Computed values

At the r²SCANh level, Rb2Pd3S4 (space group Fmmm) shows a theoretical band gap of 2.04 eV.
According to r²SCAN, ScReIr6 (space group Fm-3m, cubic) has a theoretical band gap of 0.00 eV.
At the r²SCAN level, copper(I) thiocyanate (CuSCN) (space group P6_3mc, hexagonal) shows a shear modulus of 16 GPa and a Young's modulus of 45 GPa.
At the r²SCAN level, CsPt2Ge (space group P63/mmc) shows a surface energy of the lowest termination of the easiest face of 0.15 J/m² and a work function of the lowest termination of the easiest face of 2.13 eV.
At the r²SCANh level, Mg15PtHf16N32 (space group P-4m2) shows a density of 8.94 g/cm³ and an energy above competing phases of 38 meV/atom.
At the r²SCAN level, Ti33Ge2Si13 (space group F222, orthorhombic) shows a shear modulus of 91 GPa and a Young's modulus of 222 GPa.
According to r²SCAN+rVV10, AgInHfS4 (space group P2/m, monoclinic) has a net moment of 0.00 μB per atom.
At the r²SCAN+rVV10 level, antimony triazide (Sb(N3)3) (space group R-3, rhombohedral) shows a density of 2.94 g/cm³, an energy above competing phases of 607 meV/atom and a cohesive energy of 4.02 eV/atom.
At the GGA-PBEsol level, KSbS2 (space group C2/c, monoclinic) shows an energy of formation of -0.75 eV per atom.
At the RPBE level, a (2 1 0)-oriented Pd7PtIn2Al2 surface (space group Pm, monoclinic) (remark: on the Pd2PtInAl side of (210), C next to Pt, O to Al and In) shows an energy of CO2's fragments side by side in RPBE of -0.34 eV.
According to HSE06+D3, γ-copper(I) iodide has an energy of formation of -0.27 eV per atom. In the lab, it shows a formation enthalpy of -67.8 kJ/mol (298.15 K).
At the r²SCAN level, BeZr2SiTe2 (space group P-4m2, tetragonal) (remark: the magnetic order is undecided) shows a net moment of 0.00 μB per atom.